| compound | system | functional | remark | result |
|---|---|---|---|---|
| bare W(110) | reaction Mo(NMe2)4 → C8H23MoN4* + H* (by C-H scission; Mo(NMe2)4 = tetrakis(dimethylamido)molybdenum) at a full inhibitor layer of aniline (bound by aniline → C6H6N* + ½ H2; 2.7 per nm²), less one molecule per cell,, 1.48 nm² cell | optB88-vdW//r²SCAN+rVV10 | not checked against measurements; an unconfirmed saddle | transition-state energy (relative to the separated reactants) -0.35 eV; shift of the transition-state energy by the inhibitor (inhibited less uninhibited surface, each at its best site) 3.30 eV |
| bare Cu(111) | reaction [CHO2]* + Ru(tmm)(CO)3 → [CHO2]Ru(tmm)(CO)2* + CO (Ru(tmm)(CO)3 = tricarbonyl(trimethylenemethane)ruthenium) at a full inhibitor layer of HCOOH (bound by HCOOH → CHO2* + ½ H2; 6.7 per nm²), less one molecule per cell,, 1.48 nm² cell | rev-vdW-DF2//r²SCAN+rVV10 | not checked against measurements | transition-state energy (relative to the separated reactants) 1.04 eV; activation barrier (from the adsorbed state) 1.68 eV; reaction energy (from the separated reactants to the adsorbed products) 0.15 eV; reaction energy (from the separated reactants to the separated products) 0.98 eV |
| hydroxylated (-111) surface of monoclinic HfO2 with terminal and bridging OH coverages of 2.3 and 2.3 nm⁻², respectively | reaction O-H* + MoCl5 → O-MoCl4* + HCl (with that O pulled off the surface), 1.31 nm² of surface per supercell | r²SCAN+rVV10 | this method missed its lab check on barriers; a lower path may exist; other bonds change too | transition-state energy (relative to the separated reactants) -2.04 eV |
| pristine (100) surface of TiN | reaction Ru(tmm)(CO)3 → Ru(tmm)(CO)2* + CO* (Ru(tmm)(CO)3 = tricarbonyl(trimethylenemethane)ruthenium) at a full inhibitor layer of dichlorodimethylsilane (bound by SiMe2Cl2 → SiC2H6Cl* + Cl*; 1.7 per nm²), less one molecule per cell,, 1.78 nm² of surface per supercell | rev-vdW-DF2//r²SCAN+rVV10 | not checked against measurements; from a constrained structure, not a true saddle | transition-state energy (relative to the separated reactants) 0.13 eV; shift of the transition-state energy by the inhibitor (inhibited less uninhibited surface, each at its best site) 0.42 eV |